1. PdBiSb in P-1, #2: AM05 DOS near EF (about ±0.2 eV) 0.398 states/eV per atom
2. SbNbSe4 in P2/m, #10: LDA DOS near EF (about ±0.2 eV) 0.215 states/eV per atom
3. Ru3Pt in Imm2, #44, (100)-oriented surface, 5.4 Å slab: PBEsol DOS near EF (about ±0.2 eV) 1.531 states/eV per atom
4. FeB-type LaSi: PBE DOS near EF (about ±0.2 eV) 0.908 states/eV per atom
5. Co2C in Pnnm, #58: r²SCAN DOS near EF (about ±0.2 eV) 0.882 states/eV per atom
6. Ta5NbC6 in C2/m, (010) surface, 9.5 Å film: PBE DOS near EF (about ±0.2 eV) 0.394 states/eV per atom
7. ordered Hf0.5Ti0.5N in P4/nmm, #129, (100)-oriented surface, 4.7 Å slab: PBE DOS near EF (about ±0.2 eV) 0.530 states/eV per atom
8. Ge5C in P3m1, #156: r²SCAN DOS near EF (about ±0.2 eV) 0.072 states/eV per atom
9. HfTiGe2Si2 in F222, #22, (110)-oriented surface, 4.4 Å slab: PBE DOS near EF (about ±0.2 eV) 0.581 states/eV per atom
10. MnP-type PdSi: LDA DOS near EF (about ±0.2 eV) 0.231 states/eV per atom
11. B11 TiCu, (110)-oriented surface, 8.8 Å slab: PBE DOS near EF (about ±0.2 eV) 0.837 states/eV per atom
12. Fe2Co in Fmmm, #69: PBEsol DOS near EF (about ±0.2 eV) 0.777 states/eV per atom, average vF 3.589 10⁵ m/s, spin polarization around the Fermi energy -25.84 %, maximum local spin moment 2.462 μ_B
13. GaAlNAs in P3m1, #156: PBE DOS near EF (about ±0.2 eV) 0.144 states/eV per atom, average vF 4.063 10⁵ m/s
14. WMo6 in R-3, #148, (11-20)-oriented surface, 11.7 Å slab: r²SCAN DOS near EF (about ±0.2 eV) 0.648 states/eV per atom
15. CoAuSi2 in Pmn2_1, #31, (010)-oriented surface, 11.0 Å slab: PW91 DOS near EF (about ±0.2 eV) 0.376 states/eV per atom
16. WGeSi in I4mm, (110) surface, 11.5 Å film: PW91 DOS near EF (about ±0.2 eV) 0.587 states/eV per atom